DFT results

1. NaLuPo2 (R-3m): vdW-DF-C09 (remark: without LO-TO splitting) ω_max(Γ) 170 cm^-1
2. La2InTe (Cmcm, orthorhombic): DFT (r2SCAN) computed E_gap 0.0 eV
3. LuCoPO (P4/nmm, tetragonal), +1.5% biaxial strain parallel to (001): DFT (r2SCAN) (remark: without LO-TO splitting) ω_max(Γ) 553 cm^-1
4. TlBiTe2 (R3m, rhombohedral): PET-OMat-S (machine-learned potential) lowest ω_opt(Γ) (< 0 if imaginary) 30.35 cm^-1
5. CrGeF6 (P-1), on the lattice of CuGeF6: DFT (PBEsol) (remark: without LO-TO splitting) ω_max(Γ) 613 cm^-1
6. Al7As6Sb (R3m, rhombohedral): DFT (LDA) (remark: doubtful: it includes the strain energy of another functional's geometry) heat of formation -0.4 eV/atom
7. ZnAs2 (I4122): GW (G₀W₀@r2SCAN) computed E_gap 1.0 eV [lab value: ZnAs2 (P21/c): band gap = 0.9 eV (298 K)]
8. B20 PtAl (P213): DFT (LDA) (remark: doubtful: it includes the strain energy of another functional's geometry) heat of formation -1.1 eV/atom [lab value: formation enthalpy = -47.95 kcal/mol (298 K)]